{"formula": "isolated neutral Li–C diatomic system", "case": "best candidate found for the electronic ground state", "xc": "scalar-relativistic r2SCAN", "highest occupied one-electron energy level at an internuclear separation of 0.6 Å [eV]": -7.43, "highest occupied one-electron energy level at an internuclear separation of 0.7 Å [eV]": -6.83, "highest occupied one-electron energy level at an internuclear separation of 0.8 Å [eV]": -6.20, "highest occupied one-electron energy level at an internuclear separation of 0.9 Å [eV]": -5.62, "highest occupied one-electron energy level at an internuclear separation of 1 Å [eV]": -5.13, "highest occupied one-electron energy level at an internuclear separation of 1.1 Å [eV]": -4.74}
{"formula": "isolated neutral Cd–Xe diatomic system", "case": "best candidate found for the electronic ground state", "xc": "scalar-relativistic r2SCAN", "highest occupied one-electron energy level at an internuclear separation of 2.4 Å [eV]": -4.41, "highest occupied one-electron energy level at an internuclear separation of 2.6 Å [eV]": -4.69, "highest occupied one-electron energy level at an internuclear separation of 2.8 Å [eV]": -4.95, "highest occupied one-electron energy level at an internuclear separation of 3 Å [eV]": -5.18, "highest occupied one-electron energy level at an internuclear separation of 3.25 Å [eV]": -5.40, "highest occupied one-electron energy level at an internuclear separation of 3.5 Å [eV]": -5.57}
{"formula": "isolated neutral S–Cl diatomic system", "case": "best candidate found for the electronic ground state", "xc": "scalar-relativistic r2SCAN", "highest occupied one-electron energy level at an internuclear separation of 1 Å [eV]": -2.98, "highest occupied one-electron energy level at an internuclear separation of 1.1 Å [eV]": -3.22, "highest occupied one-electron energy level at an internuclear separation of 1.2 Å [eV]": -3.52, "highest occupied one-electron energy level at an internuclear separation of 1.3 Å [eV]": -3.87, "highest occupied one-electron energy level at an internuclear separation of 1.4 Å [eV]": -4.22, "highest occupied one-electron energy level at an internuclear separation of 1.5 Å [eV]": -4.58}
{"formula": "isolated neutral Ne–Ag diatomic system", "case": "best candidate found for the electronic ground state", "xc": "scalar-relativistic r2SCAN", "highest occupied one-electron energy level at an internuclear separation of 0.2 Å [eV]": -5.08, "highest occupied one-electron energy level at an internuclear separation of 0.25 Å [eV]": -4.97, "highest occupied one-electron energy level at an internuclear separation of 0.3 Å [eV]": -4.86, "highest occupied one-electron energy level at an internuclear separation of 0.35 Å [eV]": -4.71, "highest occupied one-electron energy level at an internuclear separation of 0.4 Å [eV]": -3.73, "highest occupied one-electron energy level at an internuclear separation of 0.45 Å [eV]": -4.13}
{"formula": "isolated neutral Li–Ti diatomic system", "case": "best candidate found for the electronic ground state", "xc": "scalar-relativistic r2SCAN", "highest occupied one-electron energy level at an internuclear separation of 2.2 Å [eV]": -3.10}
{"formula": "isolated neutral Zr–Re diatomic system", "case": "best candidate found for the electronic ground state", "xc": "scalar-relativistic r2SCAN", "highest occupied one-electron energy level at an internuclear separation of 1.4 Å [eV]": -3.20, "highest occupied one-electron energy level at an internuclear separation of 1.5 Å [eV]": -3.45, "highest occupied one-electron energy level at an internuclear separation of 1.6 Å [eV]": -3.75, "highest occupied one-electron energy level at an internuclear separation of 1.8 Å [eV]": -3.53, "highest occupied one-electron energy level at an internuclear separation of 2 Å [eV]": -3.78}
{"formula": "isolated neutral Mg–Y diatomic system", "case": "best candidate found for the electronic ground state", "xc": "scalar-relativistic r2SCAN", "highest occupied one-electron energy level at an internuclear separation of 3 Å [eV]": -3.53}
{"formula": "isolated neutral Ge–Cs diatomic system", "case": "best candidate found for the electronic ground state", "xc": "scalar-relativistic r2SCAN", "highest occupied one-electron energy level at an internuclear separation of 1.3 Å [eV]": -3.23, "highest occupied one-electron energy level at an internuclear separation of 1.4 Å [eV]": -3.23, "highest occupied one-electron energy level at an internuclear separation of 1.5 Å [eV]": -3.21, "highest occupied one-electron energy level at an internuclear separation of 1.6 Å [eV]": -3.16, "highest occupied one-electron energy level at an internuclear separation of 1.8 Å [eV]": -3.04, "highest occupied one-electron energy level at an internuclear separation of 2 Å [eV]": -2.90}
{"formula": "isolated neutral Mg–La diatomic system", "case": "best candidate found for the electronic ground state", "xc": "scalar-relativistic r2SCAN", "highest occupied one-electron energy level at an internuclear separation of 1.2 Å [eV]": -3.16, "highest occupied one-electron energy level at an internuclear separation of 1.3 Å [eV]": -3.71, "highest occupied one-electron energy level at an internuclear separation of 1.4 Å [eV]": -3.34, "highest occupied one-electron energy level at an internuclear separation of 1.5 Å [eV]": -3.15, "highest occupied one-electron energy level at an internuclear separation of 1.6 Å [eV]": -3.07, "highest occupied one-electron energy level at an internuclear separation of 1.8 Å [eV]": -3.06}
{"formula": "an isolated pair of neutral Kr and Au atoms", "case": "lowest electronic state found", "xc": "scalar-relativistic r2SCAN", "highest occupied one-electron energy level at an internuclear separation of 0.35 Å [eV]": -3.36, "highest occupied one-electron energy level at an internuclear separation of 0.4 Å [eV]": -4.00, "highest occupied one-electron energy level at an internuclear separation of 0.45 Å [eV]": -3.02, "highest occupied one-electron energy level at an internuclear separation of 0.5 Å [eV]": -1.73, "highest occupied one-electron energy level at an internuclear separation of 0.6 Å [eV]": -2.87, "highest occupied one-electron energy level at an internuclear separation of 0.7 Å [eV]": -2.48}
{"formula": "isolated neutral V–Cs diatomic system", "case": "best candidate found for the electronic ground state", "xc": "scalar-relativistic r2SCAN", "highest occupied one-electron energy level at an internuclear separation of 2.2 Å [eV]": -2.47, "highest occupied one-electron energy level at an internuclear separation of 2.4 Å [eV]": -2.29, "highest occupied one-electron energy level at an internuclear separation of 2.6 Å [eV]": -2.03, "highest occupied one-electron energy level at an internuclear separation of 2.8 Å [eV]": -1.84}
{"formula": "isolated neutral Ti–Co diatomic system", "case": "best candidate found for the electronic ground state", "xc": "scalar-relativistic r2SCAN", "highest occupied one-electron energy level at an internuclear separation of 0.5 Å [eV]": -4.30, "highest occupied one-electron energy level at an internuclear separation of 0.6 Å [eV]": -3.01, "highest occupied one-electron energy level at an internuclear separation of 0.7 Å [eV]": -2.88, "highest occupied one-electron energy level at an internuclear separation of 0.8 Å [eV]": -2.98, "highest occupied one-electron energy level at an internuclear separation of 0.9 Å [eV]": -3.11, "highest occupied one-electron energy level at an internuclear separation of 1 Å [eV]": -3.19}